Computed values

Calculations on a molybdenum interstitial ($\mathrm{Mo_{i}}$) in gallium(III) arsenide (GaAs) (neutral) with r2SCAN yield a d_Mo–Ga (4 nearest Ga) of 2.56 angstrom, a harmonic molybdenum–gallium stretch constant for the 4 closest gallium atoms of 5.0 eV/Å², a d_Mo–As (6 nearest As) of 2.87 angstrom and a harmonic molybdenum–arsenic stretch constant for the 6 closest arsenic atoms of 2.6 eV/Å².